AgCoS2O8 in P-1 by r2SCAN+U => elastic constant (C45) -1.5 GPa, elastic constant (C46) 3.4 GPa, elastic constant (C56) 2.6 GPa
C26H36N2O4 in P-1 by r2SCAN+rVV10 => elastic constant (C24) -11.2 GPa, elastic constant (C25) 3.7 GPa, elastic constant (C26) -4.0 GPa, elastic constant (C34) 1.2 GPa, elastic constant (C35) 0.4 GPa, elastic constant (C36) 0.6 GPa
IrRh2CoO8 in P2/m by r2SCAN+U => elastic constant (C44) 126 GPa, elastic constant (C55) 220 GPa, elastic constant (C66) 125 GPa, elastic constant (C15) 5.6 GPa, elastic constant (C25) -14.9 GPa, elastic constant (C35) 6.8 GPa
FeZnPb2O6 in R3 by r2SCAN+U => elastic constant (C11) 252 GPa, elastic constant (C12) 129 GPa, elastic constant (C13) 81.2 GPa, elastic constant (C33) 154 GPa, elastic constant (C44) 41.1 GPa, elastic constant (C14) 11.1 GPa
Al3Ni2Ba in Cmcm by DFT (r2SCAN) => elastic constant (C11) 139 GPa, elastic constant (C12) 76.2 GPa, elastic constant (C13) 31.1 GPa, elastic constant (C22) 135 GPa, elastic constant (C23) 61.8 GPa, elastic constant (C33) 197 GPa
Ir2NbTaGe2 in Pm by DFT (r2SCAN) => elastic constant (C44) 104 GPa, elastic constant (C55) 104 GPa, elastic constant (C66) 62.7 GPa, elastic constant (C15) 0.0 GPa, elastic constant (C25) 0.0 GPa, elastic constant (C35) 0.0 GPa
C9H9BrCuN5 in P-1 by r2SCAN+rVV10 => elastic constant (C44) 30.5 GPa, elastic constant (C55) 9.6 GPa, elastic constant (C66) 5.1 GPa, elastic constant (C14) -7.2 GPa, elastic constant (C15) 0.2 GPa, elastic constant (C16) 1.6 GPa
Zn6Au3La2 in P-62m by DFT (r2SCAN) => elastic constant (C11) 103 GPa, elastic constant (C12) 74.4 GPa, elastic constant (C13) 56.6 GPa, elastic constant (C33) 122 GPa, elastic constant (C44) 15.5 GPa
C14H10N2O in P-1 by r2SCAN+rVV10 => elastic constant (C44) 3.6 GPa, elastic constant (C55) 10.2 GPa, elastic constant (C66) 7.5 GPa, elastic constant (C14) -0.7 GPa, elastic constant (C15) -8.6 GPa, elastic constant (C16) -0.4 GPa
InIr2Sr2 in C2/c by DFT (r2SCAN) => elastic constant (C46) 1.6 GPa
SnAsSe4 in C2/m by r2SCAN+rVV10 => elastic constant (C44) 24.1 GPa, elastic constant (C55) 18.1 GPa, elastic constant (C66) 14.3 GPa, elastic constant (C15) -6.2 GPa, elastic constant (C25) -15.5 GPa, elastic constant (C35) -22.8 GPa
Au3AgRb2I8 in C2/c by r2SCAN+rVV10 => elastic constant (C46) -2.3 GPa
tantalum diboride in I4_1/amd by DFT (r2SCAN) => elastic constant (C11) 546 GPa, elastic constant (C12) 211 GPa, elastic constant (C13) 182 GPa, elastic constant (C33) 647 GPa, elastic constant (C44) 213 GPa, elastic constant (C66) 238 GPa
Cr4OF11 in P1 by r2SCAN+U => elastic constant (C24) 13.0 GPa, elastic constant (C25) -1.1 GPa, elastic constant (C26) -5.2 GPa, elastic constant (C34) 19.0 GPa, elastic constant (C35) -1.0 GPa, elastic constant (C36) 1.1 GPa
Zn3NiY2 in Pmm2 by DFT (r2SCAN) => elastic constant (C11) 81.5 GPa, elastic constant (C12) 64.2 GPa, elastic constant (C13) 57.7 GPa, elastic constant (C22) 129 GPa, elastic constant (C23) 75.9 GPa, elastic constant (C33) 131 GPa
SnP2Se6 in R3 by r2SCAN+rVV10 => elastic constant (C11) 71.2 GPa, elastic constant (C12) 17.1 GPa, elastic constant (C13) 3.1 GPa, elastic constant (C33) 29.6 GPa, elastic constant (C44) 7.6 GPa, elastic constant (C14) -0.3 GPa
Ti3Sb in Cmcm by DFT (r2SCAN) => elastic constant (C11) 186 GPa, elastic constant (C12) 84.3 GPa, elastic constant (C13) 88.3 GPa, elastic constant (C22) 206 GPa, elastic constant (C23) 53.9 GPa, elastic constant (C33) 222 GPa
CaRhIr2B2 in Cmmm by DFT (r2SCAN) => elastic constant (C44) 116 GPa, elastic constant (C55) 128 GPa, elastic constant (C66) 118 GPa
AlIn2F6 in C2/m by DFT (r2SCAN) => elastic constant (C11) 143 GPa, elastic constant (C12) -3.8 GPa, elastic constant (C13) 41.0 GPa, elastic constant (C22) 119 GPa, elastic constant (C23) 43.4 GPa, elastic constant (C33) 137 GPa
NbZrCrO6 in P4_2nm by r2SCAN+U => elastic constant (C11) 274 GPa, elastic constant (C12) 190 GPa, elastic constant (C13) 154 GPa, elastic constant (C33) 453 GPa, elastic constant (C44) 102 GPa, elastic constant (C66) 209 GPa
WTbO4Br in P-1 by DFT (r2SCAN) => elastic constant (C24) 0.4 GPa, elastic constant (C25) 0.3 GPa, elastic constant (C26) 4.9 GPa, elastic constant (C34) 4.0 GPa, elastic constant (C35) 4.8 GPa, elastic constant (C36) 0.4 GPa
Al8Ni6Mg in R-3 by DFT (r2SCAN) => elastic constant (C11) 238 GPa, elastic constant (C12) 82.6 GPa, elastic constant (C13) 68.2 GPa, elastic constant (C33) 299 GPa, elastic constant (C44) 89.6 GPa, elastic constant (C14) 0.2 GPa
V2TaMgO6 in P1 by r2SCAN+U => elastic constant (C45) -2.4 GPa, elastic constant (C46) -5.3 GPa, elastic constant (C56) 0.6 GPa
MgPd5P in P4/mmm by DFT (r2SCAN) => elastic constant (C11) 226 GPa, elastic constant (C12) 155 GPa, elastic constant (C13) 109 GPa, elastic constant (C33) 240 GPa, elastic constant (C44) 56.0 GPa, elastic constant (C66) 107 GPa